Calculated properties

- NiSi (nickel monosilicide) (No. 62), F-O pair (F off-centre on a vacant Si site and O off-centre on a vacant Ni site), MnP type structure, 96-site supercell: RPBE on rescaled r2SCAN geometries (remark: not checked against measurements; may include binding to the vacancies beside the guests; the two sharing one site, which wasn't tried, may be lower; the interaction reaches far, so further shells and periodic images may matter; only an order of magnitude, with no vibrational entropy) log10 of the equilibrium association constant K = [XY]/([X][Y]) in dilute solution at 100 °C (pair and free-solute concentrations per host atom) 13.2, log10 of the equilibrium association constant K = [XY]/([X][Y]) in dilute solution at 400 °C (pair and free-solute concentrations per host atom) 7.4
- HfO2 (hafnium(IV) oxide) (No. 29), N–N complex (N_O–N_O), charge +1, spin 1/2, on the O site with 3 Hf at a mean 2.10 Å and the O site with 3 Hf at a mean 2.10 Å, about C1 symmetry: r2SCAN on HSE06 geometries (remark: the electron may be partly the host's own) total hafnium spin population 0.07 electrons, total nitrogen spin population 0.84 electrons, total oxygen spin population 0.09 electrons
- monoclinic zirconium(IV) oxide, Pt-for-Zr substitution (Pt_Zr), charge -3, spin 1/2, about C1 symmetry, nucleus: Zr with 7 O at 2.08 to 2.31 Å and 1 Pt at 2.79 Å, 2.79 Å from the atom with the most spin: DD-PBE0 on HSE06 geometries (remark: hardly checked against measurements for such a metal; this charge is never the stable one; the isotropic part is numerically unsure by about 3 MHz; the isotropic part lacks core polarization) isotropic ⁹¹Zr HFCC 1.77 MHz
- gaseous SiH2F(NsBu2), name: (di-sec-butylamino)fluorosilane: binary-encounter-Bethe (BEB) theory on G0W0 levels//ωB97X-D3(BJ) (remark: not checked against measurements) total electron ionization cross section at 10 eV 0.171 Å², total electron ionization cross section at 12 eV 0.545 Å², total electron ionization cross section at 15 eV 3.13 Å², total electron ionization cross section at 20 eV 9.69 Å², total electron ionization cross section at 30 eV 19.7 Å², total electron ionization cross section at 50 eV 27.9 Å²
- non-crystalline In–Ga–Zn oxide with [In]:[Ga]:[Zn] = 1:3:6, Zn atom (with a share of the trapped electrons; neighbours O at 1.97, 2.06 and 2.17 Å; nearest metal Zn at 2.51 Å; 3.75 Å from the defect) at interstitial H (charge -1; as a hydroxyl; nearest metals Zn at 2.3 Å, Zn at 2.3 Å, Zn at 2.6 Å, Zn at 2.7 Å and In at 2.8 Å): r²SCAN (remark: not checked against measurements; a learned potential made the glass; metals trap two of the electrons, and in HSE06 such forms are almost never as stable as charge +1; without the cell's charged background, about 0.2 eV higher per unit of positive charge; with the core hole its sign may differ) initial-state ΔBE(Zn 1s) vs. the Zn mean in the defect-free film 1.07 eV, change in the atom's initial-state Zn 1s binding energy on introducing the defect 0.91 eV
- non-crystalline In–Ga–Zn oxide with [In]:[Ga]:[Zn] = 3:1:2, Zn atom (with a share of the trapped electrons; neighbours O at 1.92, 2.08 and 2.21 Å; nearest metal Ga at 2.47 Å; 2.64 Å from the defect) at interstitial H (charge -1; as a hydroxyl; nearest metals Ga at 2.3 Å, Zn at 2.6 Å, In at 2.7 Å, Ga at 2.8 Å and In at 2.8 Å): HSE06 on r2SCAN geometries (remark: such values missed their lab check; a learned potential made the glass; it may ionize in a larger cell; metals trap two of the electrons, and in HSE06 such forms are almost never as stable as charge +1) electric quadrupole interaction constant C_Q(⁶⁷Zn) 29.8 MHz, ηQ 0.74
- reaction Rh(CH2CHCHCH2)(Cp)* → Rh(CH2CHCHCH2)* + (Cp)* on Rh(111): harmonic transition-state theory on RPBE//rev-vdW-DF2 (remark: an adsorbate's ring lies on the surface, and has nearly left its metal; the saddle has no imaginary mode on a rigid slab) log10 of the rate constant of the forward reaction in s⁻¹ at 200 °C 12.6, log10 of the rate constant of the forward reaction in s⁻¹ at 300 °C 12.6, log10 of the rate constant of the forward reaction in s⁻¹ at 400 °C 12.5
- H-passivated Si(100)-2×1 surface made up of H–Si–Si–H dimers, band of the bend of CH bonded to two C and Hf (the 5th highest in wavenumber of 6 such; 6 modes per cell) at the reacting site after the step Si-H* + Hf(MeCp)2Me(OMe) → Si-Hf(MeCp)2(OMe)* + CH4, 1.2 nm² cell: rev-vdW-DF2 (remark: the product may have lower forms) intensity-weighted mean harmonic frequency 803 cm⁻¹